First-principles data

HSE06 gives the (10-10) surface of TiNi2 (space group P63/mmc) (8.1 Å film) (remark: doubtful: it includes the strain energy of another functional's geometry) a surface energy of 2.3 J m⁻².
SevenNet-l3i5 (machine-learned potential) predicts that a (110)-oriented surface of MnFe₂Ge (space group Fm3̄m, No. 225) (7.9 Å film) has a surface energy of 1.5 J m⁻².
BEEF-vdW predicts that a (101)-oriented surface of Zr₅NiZn₄ (space group P4/mmm, No. 123) (9.6 Å film) (remark: doubtful: it includes the strain energy of another functional's geometry) has a surface energy of 1.8 J m⁻².
r2SCAN+SOC gives a (010)-oriented surface of GaAl₂P₂Sb (space group Cm, No. 8) (4.0 Å film) a surface energy of 0.6 J m⁻².
PBEsol gives the (10-11) surface of Ba2N (space group R-3m) (16.8 Å film) a surface energy of 0.3 J m⁻².
PET-OMAD-S (machine-learned potential) predicts that the (110) surface of ScZrRuIr (space group F-43m) (9.1 Å film) has a surface energy of 2.1 J m⁻².
PET-OMat-S (machine-learned potential) predicts that the (110) surface of Fe3Co2Ni (space group P4mm) (6.9 Å film) has a surface energy of 2.5 J m⁻².
PBEsol+D3(BJ) gives the (11-20) surface of Ba3AlN3 (space group P63/m) (8.0 Å film) (remark: doubtful: it includes the strain energy of another functional's geometry) a surface energy of 1.3 J m⁻².
PBEsol predicts that a (101̄0)-oriented surface of Y₃Rh₂NiIn₃ (space group P6̄2m, No. 189) (12.8 Å film) has a surface energy of 1.5 J m⁻².
r2SCAN+SOC predicts that a (100)-oriented surface of CaZn₂GaSi (space group I4̄m2, No. 119) (4.0 Å film) has a surface energy of 0.9 J m⁻².
PET-MAD-S 1.6 (machine-learned potential) gives a (110)-oriented surface of B19 WIr (space group Pmma, No. 51) (8.2 Å film) a surface energy of 3.5 J m⁻².
HSEsol predicts that a (100)-oriented surface of dicalcium cuprate (space group Immm, No. 71) (8.1 Å film) (remark: doubtful: it includes the strain energy of another functional's geometry) has a surface energy of 1.7 J m⁻².
r2SCAN+rVV10 gives a (001)-oriented surface of YCo₄Sn₆ (space group I4̄2m, No. 121) (13.9 Å film) (remark: doubtful: it includes the strain energy of another functional's geometry) a surface energy of 1.2 J m⁻².
HSE06 predicts that a (101)-oriented surface of Nb₂MoGa₂ (space group P4/mbm, No. 127) (6.2 Å film) (remark: doubtful: it includes the strain energy of another functional's geometry) has a surface energy of 2.4 J m⁻².
LDA predicts that a (0001)-oriented surface of C40 titanium disilicide (6.5 Å film) has a surface energy of 2.1 J m⁻².
r²SCAN predicts that a (112̄0)-oriented surface of BaPdAg₂ (space group R3̄m, No. 166) (9.3 Å film) has a surface energy of 0.8 J m⁻².
HSE12 gives a (110)-oriented surface of MgRuNiAl (space group F4̄3m, No. 216) (16.8 Å film) (remark: doubtful: it includes the strain energy of another functional's geometry) a surface energy of 2.0 J m⁻².
HSE06 predicts that the (101) surface of Hf5PtZn4 (space group P4/mmm) (9.7 Å film) (remark: doubtful: it includes the strain energy of another functional's geometry) has a surface energy of 1.9 J m⁻².
PET-OMat-S (machine-learned potential) predicts that a (0001)-oriented surface of Pd₂Ga₂Al (space group P3̄m1, No. 164) (10.3 Å film) has a surface energy of 1.0 J m⁻².
HISS predicts that a (110)-oriented surface of Ir₅CuAl₄ (space group P4/mmm, No. 123) (8.4 Å film) (remark: doubtful: it includes the strain energy of another functional's geometry) has a surface energy of 2.7 J m⁻².
PBEsol+SOC predicts that the (001) surface of TlAt (space group Fm-3m) (10.5 Å film) has a surface energy of 0.1 J m⁻².
r²SCAN gives a (100)-oriented surface of CrB-type molybdenum monoboride (6.3 Å film) a surface energy of 3.9 J m⁻².
r2SCAN+rVV10 gives a (010)-oriented surface of AgSnInSe₃ (space group Cmcm, No. 63) (13.4 Å film) a surface energy of 0.3 J m⁻².
N12-SX predicts that a (100)-oriented surface of BaMgAsF (space group P4/nmm, No. 129) (6.5 Å film) (remark: doubtful: it includes the strain energy of another functional's geometry) has a surface energy of 0.8 J m⁻².
rMS-RPBEl gives the (110) surface of SrGaP (space group Pnma) (7.7 Å film) (remark: doubtful: it includes the strain energy of another functional's geometry) a surface energy of 0.7 J m⁻².
r2SCAN+D3(BJ)+SOC predicts that the (111) surface of YbAl3 (space group Pm-3m) (9.7 Å film) (remark: doubtful: it includes the strain energy of another functional's geometry) has a surface energy of 1.6 J m⁻².
r²SCAN predicts that a (010)-oriented surface of Nb₈Ge (space group Fmmm, No. 69) (9.7 Å film) has a surface energy of 2.7 J m⁻².
PBEsol predicts that a (100)-oriented surface of TaNb₂C₃ (space group P4/nmm, No. 129) (9.4 Å film) has a surface energy of 3.4 J m⁻².
MACE-MPA-0 (machine-learned potential) gives a (010)-oriented surface of NbPtGe (space group Pnma, No. 62) (9.8 Å film) a surface energy of 1.8 J m⁻².
PET-OMAD-S (machine-learned potential) gives a (010)-oriented surface of MgCd₂S₃ (space group Cmc2₁, No. 36) (3.5 Å film) a surface energy of 0.4 J m⁻².
TM predicts that a (112̄0)-oriented surface of La₃P₂S (space group P3̄m1, No. 164) (6.3 Å film) (remark: doubtful: it includes the strain energy of another functional's geometry) has a surface energy of 1.4 J m⁻².
SevenNet-l3i5 (machine-learned potential) gives the (0001) surface of Zn4Al3 (space group P63/m) (9.2 Å film) a surface energy of 0.5 J m⁻².